{"compound": "NiPtV", "space_group": "Imm2", "system": "-3.6% biaxial strain in the (010) plane", "method": "rSCAN", "density of states within about 0.2 eV of the Fermi level [states/eV per atom]": 0.736, "mean Fermi velocity [10⁵ m/s]": 4.138}
{"compound": "Zr2HfN3", "space_group": "P-3m1", "system": "+1% uniaxial strain along [11-20]", "method": "r2SCAN", "lattice constant a [Å]": 3.169, "lattice constant c [Å]": 16.38, "density [g/cm³]": 9.332, "mean distance to the nearest neighbour [Å]": 2.270, "shortest distance from N to its first shell of neighbours [Å]": 2.254, "longest distance from N to its first shell of neighbours [Å]": 2.311}